DFT results

[optB86b-vdW] AgAlO2 (silver aluminum oxide) (P4/mmm) (remark: doubtful): density of states N(E) averaged over approximately EF ± 0.2 eV = 0.132 states/eV per atom
[r2SCAN] K2BaMgP2O8 (P-3m1), -1% biaxial strain in the (0001) plane: lattice strain Δd/d0 of the (0001) planes = 0.418 %
[PBE] MnGaGe (manganese gallium germanide) (P4/nmm), +1% biaxial strain in the (100) plane: volume per atom = 15.4 Å³ per atom
[PBE] VOs3B4 (vanadium osmium boride) (Cmcm): a-axis lattice constant = 2.868 Å, b-axis length = 11.71 Å, lattice constant c = 9.910 Å
[PBE] trigonal Te (P3_121): calculated band-gap energy = 0.17 eV; vs measured: band gap = 0.33 eV (298 K)
[EAM (force field)] intermetallic Fe2CoPdNi4 (C2/m): modulus of rigidity (Hill average) = 58.64 GPa, Young's modulus E in the Hill approximation = 155.6 GPa, ν_VRH = 0.327, longitudinal wave speed cL in a polycrystal = 5.019 km/s, shear sound speed (polycrystalline) = 2.545 km/s, Debye temperature derived from elastic moduli = 373.7 K
[PBE] CdZnTe2 (cadmium zinc telluride) (Pmn2_1) (remark: doubtful): orientationally averaged electronic relative permittivity εr,∞ = 9.054, static refractive index n(0) averaged over directions = 3.009
[PBEsol] NiAs-type MoN, -0.5% uniaxial strain along [0001] (remark: without LO-TO splitting): highest Γ-point phonon frequency = 600 cm⁻¹
[r2SCAN] SnPtS4 (tin platinum sulfide), 2D form, +2% uniaxial strain along a shortest lattice vector: harmonic mean of the directional hole effective masses = 0.501 m0, strain energy Es = 3.999 meV per atom, σ2D (uniaxial, tensile positive) = 1.745 N/m
[r2SCAN] TaIrO4 (Cmmm): bulk modulus K = 273 GPa
[LDA] Mo2S3Te (P3m1): calculated min. direct gap = 1.024 eV
[LDA] Ga3P2As (I-4m2): C33 = 133.3 GPa, C44 = 66.20 GPa, ν_VRH = 0.244, hardness (Vickers, empirical estimate) = 7.888 GPa, longitudinal wave speed cL in a polycrystal = 5.737 km/s, shear sound speed (polycrystalline) = 3.337 km/s
[PBEsol] Bi2Te3, sheet (remark: without LO-TO splitting): highest Γ-point phonon frequency = 151 cm⁻¹
[LDA] CdNiCl4 (cadmium nickel chloride) (C2/m), -1.2% uniaxial strain along [010]: maximum local spin moment = 1.374 μB, strain energy Es = 0.647 meV per atom, longitudinal stress in uniaxial tension (+) or compression (−) = -0.891 GPa
[BLYP] intermetallic Fe4CoPt5 (P4/mmm): density of states N(E) averaged over approximately EF ± 0.2 eV = 0.741 states/eV per atom, spin polarisation near the Fermi level = -43.66 %, maximum local spin moment = 2.802 μB
[r2SCAN] HfZrCN (P3m1), +1.2% uniaxial strain along [1-100]: a-axis lattice constant = 3.232 Å, lattice constant c = 5.522 Å, density = 9.911 g/cm3, avg. NN distance rNN = 2.294 Å, d_min(C–first shell) = 2.287 Å, longest C bond length in the first coordination shell = 2.319 Å